r²SCAN+rVV10 predicts that originally bare GaN(10-10) in which 2.0 N per nm² were replaced by 3 Cl apiece (0.99 nm² surface cell) (remark: from a provisional projection) has an ICOHP(Cl-Ga), mean for added Cl bonded to 1 Ga of -7.34 eV and a ⟨ICOBI⟩(Cl–Ga), added Cl, CN_Ga = 1 of 0.93.